Computed values

- reaction C2* → 2 C* on Si-terminated tetragonal WSi2(112): r²SCAN+rVV10//rev-vdW-DF2 (remark: not checked against measurements; the surface itself rearranges) ΔrE for separately adsorbed species 0.32 eV